First-principles data

Formula  Case  Theory  Remark  Transition level above valence band of In0.5Ga0.5As (-2/-3) [eV]
In vacancy near the interface of Al2O3 on cation-terminated In0.5Ga0.5As(001)  9.3 Å into the In0.5Ga0.5As from interface 2, the lower cation-terminated (001) face of In0.5Ga0.5As against Al2O3, at a site bonded to 4 As  HISS  one site in one model; one charge is only metastable; the same calculation in HSE06 missed its lab check  0.86